rhombohedral NiPt intermetallic in R-3m, (11-20) facet, thickness t = 6.7 Å; PBEsol; surface energy: 2.4 J/m²
tetragonal Rb₂ClF in P4/mmm; LDA; mean electron effective mass: 0.44 electron masses
A-type scandia, (0001) facet, thickness t = 11.1 Å; r2SCAN; mean distance to the nearest neighbour: 2.116 Å; distance between the film's outermost nuclei: 9.717 Å; shortest distance between two atoms: 2.035 Å
trigonal La₂LuScO₆ (lanthanum lutetium scandium oxide) in P3m1; PBE (remark: doubtful); hole mass (harmonic mean over directions): 2.267 m_e